DFT results

r2SCAN+rVV10 run on otherwise saturated Cl/Si(001)-(2×1) surface, reaction SnCl2(g) → SnCl2* (addition to dangling bonds; the Sn atom bridges the two sites) at the two atoms of one dimer (bare Si and bare Si), 2.36 nm² cell finished: zero-point correction to the reaction energy (from the separated reactants to the product) = 0.05 eV
r2SCAN+rVV10 run on Si0.5Ge0.5(100)-(2×1), with one Cl on each dimer atom, etch step (*Ge)(*Si)SiCl2 → the surface without it + SiCl2(g) (SiCl2 leaving; once the site has reacted with 1 HCl), 1.22 nm² cell (remark: includes the strain of a crowded layer; one random arrangement of the alloy) finished: ΔE_ZPE for the reaction to the separated products = -0.09 eV
r2SCAN+rVV10 run on β-Si3N4(0001) (NH2: 6.0 nm⁻², NH: 6.0 nm⁻²), etch step (*N)2(*NH)Zr(NH2) + HCl(g) → (*N)2(*NH)ZrCl + NH3(g) (HCl replacing NH2; Zr in place of the reacting Si atom; the site also has a dative bond to *NH), 1.50 nm² cell finished: ZPE contribution to the overall reaction energy (reactants and products both separated) = 0.12 eV
r2SCAN+rVV10 run on amorphous SiO2 with 4.1 OH per nm², reaction O-H* + (O)2SiCl2* → (O)3SiCl* + HCl (later ligand exchange; following O-H* + SiCl4 → O-SiCl3* + HCl and then O-H* + O-SiCl3* → (O)2SiCl2* + HCl; the grafted Si is bonded to two O of the surface), 1.45 nm² cell (remark: may be largely strain; one patch of a glass that a learned potential made) finished: ZPE contribution to the reaction energy, taken to the separated products = -0.13 eV
r2SCAN+rVV10 run on hydrogenated amorphous silicon carbon nitride (SiCN:H) with 39 at.% H (model composition Si36N22C28H54), reaction Si-H + H2 → Si-H + H2 of one molecule with one Si-H bond, at one 1.49 Å bond picked as typical, with the attacked Si bonded to 1 H, 1 N and 2 C, and the leaving H to 1 Si (remark: the glass is a bond-switching model; an exchange, so it measures only a rearrangement of the glass) finished: ΔE_ZPE for the reaction of the free gas with the empty glass, with the by-product removed to the gas phase = 0.00 eV
r2SCAN+rVV10 run on F-covered Ru(0001) (1.0 F atoms per nm² on the terrace), etch step *RuO + *F → RuOF(g) (the Ru is an adatom, and takes F from the terrace), 1.01 nm² cell (remark: the open-shell product is less sure) finished: ΔE_ZPE for the reaction to the separated products = -0.05 eV
r2SCAN+rVV10 run on H-covered Ge(110), reaction BH3(g) + H* → BH2* + H2(g) (exchange with a surface group; the two bonds swap partners) at a surface Ge atom, 1.36 nm² cell finished: ΔE_ZPE of the overall reaction, from separated reactants to separated products = -0.06 eV
r2SCAN+rVV10 run on clean (001)-oriented slab of monoclinic HfO2, etch step *HfF2 + HF(g) → *HfF2-F + H (on 1 O) (HF splitting its H-F bond; once the site has reacted with 2 HF), 1.06 nm² cell (remark: the product is barely a minimum; the surface is metastable, as it has a lower form) finished: ZPVE correction to ΔE_rxn (product relative to separated reactants) = 0.10 eV
r2SCAN+rVV10 run on unpassivated In0.5Ga0.5As(110) surface, etch step *InF2 + HF(g) → *InF2-F + H (on 1 As) (HF splitting its H-F bond; once the site has reacted with 2 HF), 1.46 nm² cell (remark: the alloy is an ordered stand-in) finished: ZPVE correction to ΔE_rxn (product relative to separated reactants) = 0.00 eV
r2SCAN+rVV10 run on Cu(100) with 1.0 I per nm² on its terrace, etch step *CuI + *I → CuI2(g) (the Cu is an adatom, and takes I from the terrace), 1.01 nm² cell (remark: the open-shell product is less sure) finished: ΔE_ZPE for the reaction to the separated products = -0.01 eV